First-principles data

SnTe2 (space group #186) by LDA => average volume per atom 29.4 A^3/atom
ZnHg2CdS4 (space group #156) by HSE06 => average volume per atom 24.4 A^3/atom
CuRu3Ta8 (space group #123) by r²SCAN => average volume per atom 16.4 A^3/atom
MoNb7 (space group #123), +1.5% equibiaxial strain in (110) by GGA-PBEsol => average volume per atom 17.3 A^3/atom